Calculated properties

We ran r2SCAN on a Si dangling bond (backed by two Si and one Ge, a centre of the Pb family) near the interface of SiO2 on Si0.75Ge0.25(001) with the in-plane lattice parameter of the Si0.75Ge0.25 fixed to that of Si (0.9 Å into the Si0.75Ge0.25 from interface 1, total charge 0, reaction: Si-H + NH3 → Si-NH2 + H2) (remark: one path at one site in one model; not checked against measurements) and found that its forward barrier is 1.44 eV, its reverse barrier is 1.30 eV and its reaction energy (final less initial state) is 0.14 eV. We ran r²SCAN+rVV10 on Si dangling bond back-bonded to two Si and one O near the HfSiO4/Si(001) interface (0.6 Å into the Si from interface 2, the lower (001) face of Si against HfSiO4, total charge 0, reaction: Si-H + H′2 → Si-H′ + HH′) (remark: one path at one site in one model; the same calculation in HSE06 missed its lab check) and found that its forward barrier is 2.04 eV, its reverse barrier is 2.04 eV and its reaction energy (final less initial state) is -0.01 eV. We ran r2SCAN on a Si dangling bond (backed by two O and one Si) near the interface of SiO2 on Si(111) (1.4 Å into the amorphous SiO2 from interface 1, total charge 0, reaction: Si-H + H′2 → Si-H′ + HH′) (remark: one path at one site in one model; the same calculation in HSE06 missed its lab check) and found that its forward barrier is 2.03 eV, its reverse barrier is 2.03 eV and its reaction energy (final less initial state) is 0.00 eV. We ran r2SCAN on O vacancy close to the Al0.25Ga0.75N(0001)/Al2O3 interface (1.1 Å into the amorphous Al2O3 from interface 2, the N face, (000-1), of Al0.25Ga0.75N against Al2O3, total charge +2, reaction: among the atoms of H in the O vacancy + H on a nearby anion, a step that breaks Al-O, Al-O, O-Al and O-H and forms O-H) (remark: one path at one site in one model; a more direct path may be much lower; not checked against measurements) and found that its forward barrier is 1.62 eV and its reverse barrier is 1.97 eV. We ran HISS on a Ga dangling bond (backed by two As and one O) near the interface of Al2O3 on cation-terminated In0.5Ga0.5As(001) (0.5 Å into the In0.5Ga0.5As from interface 2, the lower cation-terminated (001) face of In0.5Ga0.5As against Al2O3, total charge -1, reaction: Ga-H → bare Ga + H in a nearby bond) (remark: one path at one site in one model; the bonds that change differ from those named; not checked against measurements) and found that its forward barrier is 1.53 eV, its reverse barrier is 0.49 eV and its reaction energy (final less initial state) is 1.04 eV. When the oxygen vacancy near the interface between a HfO2/SiO2 stack and Si0.75Ge0.25(001) strained to the silicon lattice (2.6 Å into the amorphous SiO2 from interface 1, the upper (001) face of Si0.75Ge0.25 against SiO2, total charge 0, reaction: among the atoms of Si-Si + HF, a step that breaks F-H and forms Hf-O, O-Hf, Si-H and Si-F) is calculated with HISS (remark: one path at one site in one model; a more direct path may be much lower; the reactants have a lower arrangement; not checked against measurements), the forward barrier is 0.86 eV.